Calculated properties

Cd₅MgTe₆ (space group P3m1) by HSE06 => computed E_g^dir 1.714 eV
SnCd₃Te₄ (space group Pm3̄m), [110]–[001] shear strain: +1.5% by rSCAN => N(E) within ~0.2 eV of E_F 0.176 states/eV per atom, strain energy 0.430 meV atom⁻¹, shear stress 0.318 GPa
KAsO₃ (potassium metaarsenate) (space group Immm) by HSE06 => computed E_g^dir 5.192 eV
Bi₄AuFe (space group P2/m), lattice parameters set to FeAuSb₄ values by optB88-vdW => N(E) within ~0.2 eV of E_F 0.504 states/eV per atom
Sn₂NbS₂Se₄ (space group C2/m) by rev-vdW-DF2 => atomic volume 24.2 Å³/atom
Bi3ScS3Te3 (space group Pm) by r2SCAN+rVV10 => directional harmonic mean hole mass ⟨1/m_h*⟩⁻¹ 0.289 m0
Zn₂MnMgN (space group P4/mmm) by PBEsol (remark: not the ground state) => atomic volume 13.7 Å³/atom
Cr₄SiC₂P (space group P6̄m2), lattice parameters set to Nb₄SiC₂P values by v2-sregTM => N(E) within ~0.2 eV of E_F 0.554 states/eV per atom, spin polarization near E_F 34.90 %, maximum local spin moment 2.699 μB
Ca5In4Al (space group P4/mmm) by LDA (remark: doubtful: it includes the strain energy of another functional's geometry) => enthalpy of formation -0.47 eV per atom
In₃YLa₂Se₆ (space group C2/m) by optB88-vdW => directional harmonic mean hole mass ⟨1/m_h*⟩⁻¹ 0.286 m0
SnSi₄CGe₄ (space group I4̄m2), [110]–[001] shear strain: +2.25% by AM05 => N(E) within ~0.2 eV of E_F 0.161 states/eV per atom
PbCdS2 (space group P3m1), at 2 GPa by PBEsol => atomic volume 27.9 Å³/atom
C₃H₅N₉ (space group P1̄) by HISS => computed E_g^dir 5.348 eV, directional harmonic mean hole mass ⟨1/m_h*⟩⁻¹ 5.068 m0
TaNb₁₁ (space group Cmmm) by r²SCAN => N(E) within ~0.4 eV of E_F 1.377 states/eV per atom, VRH shear modulus G 30.81 GPa, VRH-averaged elastic modulus E 87.38 GPa, isotropic Poisson ratio (VRH) 0.418, polycrystalline longitudinal sound velocity 4.866 km s⁻¹, polycrystalline transverse sound velocity 1.827 km s⁻¹
NiNb₂ (space group Cmmm), Amm2-ordered by r²SCAN => atomic volume 15.5 Å³/atom
stannite Cu2HgSiTe4 (space group I-42m), at 2 GPa by HSE06 => a-axis length 6.081 angstrom, c lattice constant 11.77 angstrom, theoretical density 6.609 g/cc, average nearest-neighbor distance ⟨d_NN⟩ 2.564 angstrom, shortest center-to-vertex distance in the Te coordination polyhedron 2.517 angstrom, longest Te–X distance (X = first-shell neighbor) 2.813 angstrom; vs measured: Cu2HgSiTe4 (stannite, I-42m) at ambient pressure: a = 6.092, c = 11.831 Å (300 K); Cu2HgSiTe4 (tetragonal, I-42m) at ambient pressure: density 6.5416 g/cm³ (calculated from X-ray cell)